DFT results

According to r²SCAN+rVV10, vanadium pentafluoride (VF$_5$) (space group #19) has an average frequency weighted by the V partial VDOS of 388 1/cm and an average frequency weighted by the F partial VDOS of 333 1/cm.
At the DFT-r2SCAN level, orthorhombic CoTe2 (space group Pnnm) shows an average frequency weighted by the Co partial VDOS of 181 1/cm and an average frequency weighted by the Te partial VDOS of 119 1/cm.